Within r2SCAN on HSE06 geometries, a phosphorus-on-nitrogen substitution in GaN (charge +1, spin 1/2, about C1 symmetry, nucleus: Ga with 4 N at 1.92 to 1.97 Å, 4.98 Å from the atom with the most spin) is found to have a nuclear quadrupole coupling constant (NQCC) of gallium-69 of 9.42 MHz and an integrated spin magnetization in the atom's Voronoi volume of 0.003 electrons.